formula	symmetry	case	method	remark	result
Cu3Au-type Pt₃Zn	-	-	PW91	-	density of states within about 0.2 eV of the Fermi level 0.983 states/eV per atom; shear modulus (Hill average) 64.35 GPa; Young's modulus (Hill average) 175.2 GPa; elastic constant C11 262.4 GPa; elastic constant C12 183.8 GPa; elastic constant C44 89.53 GPa
MgZnAl₄O₈	F4̄3m	-	DFT-PBE	-	formation energy -2.76 eV/atom
FeCoSi	P3̄m1	-1.2% isotropic strain within the (0001) plane	DFT-PBE	-	lattice constant a 3.898 Å; lattice constant c 4.906 Å; density 7.349 g/cm³; mean distance to the nearest neighbour 2.376 Å; shortest distance from Si to its first shell of neighbours 2.357 Å; longest distance from Si to its first shell of neighbours 2.866 Å
CdGe₂Te₃	P3̄m1	-	SevenNet-l3i5 (machine-learned potential)	-	elastic constant C44 16.15 GPa; Poisson's ratio (Hill average) 0.320; longitudinal speed of sound in a polycrystal 3.325 km/s; transverse speed of sound in a polycrystal 1.711 km/s; elastic Debye temperature 188.7 K
K3NaCu4Mo4N8	I-4m2	at 1.5 GPa	RPBE	-	calculated band gap 0.00 eV
In₃GaPSb₃	Pmm2	+3.6% [001] uniaxial strain, lateral dimensions fixed	r²SCAN+rVV10	-	energy relative to the unstrained cell 8.080 meV/atom; uniaxial stress, positive in tension 2.466 GPa
magnesium zirconate	Amm2	-	rigid-ion Morse (force field)	doubtful: it relaxed to a cell whose proportions differ from the given one's by over 8%	lowest optical phonon at the zone centre (negative if imaginary) -169.5 cm⁻¹
1T-hafnium disulfide	-	-3% isotropic strain within the (0001) plane	DFT-PBE	-	mean electron effective mass 0.41 m_e
WMo	Cmmm	-1% isotropic strain within the (001) plane	DFT (LDA)	-	calculated band gap 0.00 eV
BaAl4	I4/mmm	-	PET-OMat-S (machine-learned potential)	-	lowest optical phonon at the zone centre (negative if imaginary) 78.84 cm⁻¹
RbTlCrF₆	Imma	-	PBE+U	-	lattice constant a 7.595 Å; lattice constant b 7.934 Å; lattice constant c 10.54 Å
CaCdZnS₃	P3m1	-	GW (G0W0 from PBE)	-	calculated band gap 2.46 eV
Mo₂S₃Se	-	2D slab, uniaxial strain of +0.75% parallel to the shortest primitive vector	DFT-PBE	doubtful	ionization energy 5.54 eV
MgLa₂O₄	I4/mmm	-	SevenNet-0 (machine-learned potential)	-	formation energy -3.18 eV/atom
Rb2S3	Cmc21	on the lattice of Cs2S3	HSE06@PBE	-	calculated smallest direct gap 2.467 eV
PbZnTe₂	R3̄m	-	PBE+SOC	-	volume 29.8 Å³/atom
Na₂AgF₄	Cmmm	-	DFT (r2SCAN)	doubtful: it includes the strain energy of another functional's geometry	formation energy -2.13 eV/atom
SnSi₃C₂Ge₂	Cm	+2% [100] uniaxial strain, lateral dimensions fixed	PET-OMat-S (machine-learned potential)	-	energy relative to the unstrained cell 4.391 meV/atom; uniaxial stress, positive in tension 4.123 GPa
Hf₃ZrC₄	R3̄m	-2.25% uniaxial deformation along [0001]	revTPSS	-	density of states within about 0.2 eV of the Fermi level 0.141 states/eV per atom
KCdSb	P4/nmm	-0.75% uniaxial deformation along [110]	AM05	-	energy relative to the unstrained cell 0.233 meV/atom; uniaxial stress, positive in tension -0.261 GPa
MgMnF₄	Cmmm	+2% uniaxial deformation along [010]	LDA (VWN)	-	net magnetic moment 0.83 μB/atom
Sr₄V₆WO₁₆	I4̄3m	-	DFT (r2SCAN)	-	largest spin moment on one atom 1.850 μB
Pt4Ni2Ge3	Amm2	-	PET-OMat-S (machine-learned potential)	without LO-TO splitting	highest zone-center phonon frequency 255 cm-1
Hf₃WO₈	Pmmm	+3% isotropic strain within the (001) plane	CHGNet 0.3.0 (machine-learned potential)	-	volume 11.2 Å³/atom